| Compound | Case | Functional | Remark | Result |
|---|---|---|---|---|
| α-cristobalite SiO2(101) with 4.9 Q³ silanols/nm² | C atom (in a molecule with no bond to the surface; bonded to 2 H, O and C; one of 3 alike) of intact adsorbed (3-aminopropyl)triethoxysilane, surface coverage 0.61 nm⁻² | HSE06 ΔSCF on r²SCAN+rVV10 geometries | not checked against measurements | core-level C 1s binding-energy shift (relative to C bonded to 2 H, O and C in gaseous APTES) 0.47 eV |
| a-HfO2 functionalized with OH at 6.7 groups/nm² | C atom (bonded to 3 H and N; one of 3 alike) of intact adsorbed NMe3, surface coverage 0.84 nm⁻² | HSE06 ΔSCF on r²SCAN+rVV10 geometries | not checked against measurements; one small patch, and a learned potential made the glass | core-level C 1s binding-energy shift (relative to C bonded to 3 H and N in gaseous NMe3) -0.88 eV |